Simulation summary

Q: What does DFT-HSE06 give for CuZn$_2$Pt (Cmmm)?
A: The volume is 13.8 Å³ per atom.